DFT results

crystal; space group; case; theory; remark; result
Ca2PtO4; Pbam, No. 55; (100) slab, t_film = 5.7 Å; r2SCAN+rVV10; -; computed E_g 0.50 eV
Pt4Cu3Sn; I4/mmm, No. 139; -; SevenNet-0 (machine-learned potential); -; lowest q = 0 optical phonon frequency ν_opt (minus sign if imaginary) 62.20 cm-1
Mg4In3Ga2; C2/m, No. 12; (110) slab, t_film = 8.0 Å; PBEsol; doubtful: the cells may differ in a second way, such as a distortion that only some of them made, so their differences needn't come from the stated change; WF 3.98 eV
RuCo2PtAl4; R-3m; (11-20) surface, 6.2 Å film; PBEsol; -; DOS within ~0.2 eV of E_F 0.696 states/eV per atom